DFT results

r²SCAN gives rhombohedral Al1 Cr1 O3 (R$\bar{3}$) an incompressibility of 245 GPa. r²SCAN gives trigonal Ca1 Mg2 Sb2 (P$\bar{3}$m1) a minimum site-exchange energy of two unlike atoms of 1.56 eV. r²SCAN gives CaGe (Cmcm) an average surface energy of the equilibrium crystal shape of 0.63 J/m², a fraction of the Wulff shape covered by the predominant {hkl} family of 61 %, a flatness of the equilibrium crystal shape of 1.13, an elongation of the crystal's equilibrium form of 1.17, a sphericity of the Wulff shape of 0.87 and a formation energy of a 5-nanometer particle of -0.623 eV per atom. r²SCAN gives the (110) surface of cubic Mn7 O12 Y1 (Im$\bar{3}$) (remark: on the first side of (110), C next to Mn, H to Mn and O) a r²SCAN barrier height ΔE‡ for dissociating adsorbed CH$_4$ of 0.87 eV, a r2SCAN CH$_4$(g) dissociative chemisorption barrier of 0.714 eV and a DFT-r2SCAN transition-state energy for bond cleavage in CH$_4$ of 0.71 eV.